r2SCAN+U+rVV10 run on monoclinic WRb₂OF₆ [Cm] finished: average volume per atom = 20.1 Å3/atom
r2SCAN meta-GGA run on cubic In₂PdIr [Fm3̄m] finished: average volume per atom = 17.1 Å3/atom
linear response in r2SCAN run on orthorhombic V₃N [C222₁], spin-orbit: if heavy finished: electron-phonon coupling constant λ = 0.47
r2SCAN meta-GGA run on hexagonal SrK₃Si₈ [P6/mmm] finished: heat of formation = -0.04 eV atom⁻¹
HSE06 hybrid DFT run on RaSrCu4O8 [Cmmm] finished: calculated energy band gap = 2.64 eV
HSE06 hybrid DFT run on HgIn2Te3Se [P212121] finished: calculated energy band gap = 0.90 eV
r2SCAN meta-GGA run on half-Heusler titanium nickel tin [F4̄3m] finished: r2SCAN-BTE phonon thermal conductivity at 300 K, maximised over all directions = 17.69 W/(m K)
r2SCANh run on rhombohedral KNb₃O₁₂Se₂ [R32] finished: calculated energy band gap = 4.49 eV
r2SCAN meta-GGA run on tetragonal MoV₂Si [P4₂/mmc] finished: average volume per atom = 13.4 Å3/atom
GGA-PBEsol run on monoclinic Au₂Pd₅O₈ [P2₁/c] finished: calculated density = 8.96 g/cm3, energy relative to the most stable decomposition products = 57 meV/atom, DOS at EF = 0.08 per eV per atom
r2SCAN meta-GGA run on CaPt3O6 [Cmmm], temperature: 300 finished: r2SCAN-BTE phonon thermal conductivity at 300 K, maximised over all directions = 50.54 W/(m K), average LTC at 300 K excluding isotope scattering, from r2SCAN Boltzmann transport calculations = 43.36 W/(m K), 4-phonon to total scattering rate ratio for heat-carrying modes (phonon BTE, r2SCAN, 300 K) = 4.4 %, phonon mean free path at which the normalized cumulative κL reaches 0.5 (BTE with r2SCAN, T = 300 K) = 165.5 nm, aa component of the lattice thermal conductivity tensor at 300 K (BTE with r2SCAN force constants) = 42.27 W/(m K), phonon thermal conductivity along b at 300 K from r²SCAN Boltzmann transport calculations = 35.47 W/(m K)
r2SCAN meta-GGA run on monoclinic WNb₂La₂BaO₁₂ [C2/c] finished: calculated density = 6.06 g/cm3, energy relative to the most stable decomposition products = 40 meV/atom, cohesive energy of the solid = 6.80 eV atom⁻¹
r2SCAN meta-GGA run on trigonal Zn₂CaN₂ [P3̄m1], (0001) slab finished: surface formation energy = 0.93 J m-2
HSE06 hybrid DFT run on cubic Be₄B₆O₁₂S [I4̄3m], temperature: 300 finished: four-phonon scattering fraction for heat-carrying phonons at 300 K (BTE, HSE06) = 2.1 %
r2SCAN, Reuss's bound at 300 K run on hexagonal vanadium diboride finished: bulk modulus (Reuss bound) at 300 K calculated with r²SCAN = 279.8 GPa [experiment: bulk modulus 322 GPa]
r2SCAN meta-GGA run on Mg2RuO4 [Fd-3m] finished: shear elastic modulus = 58 GPa, modulus of elasticity = 155 GPa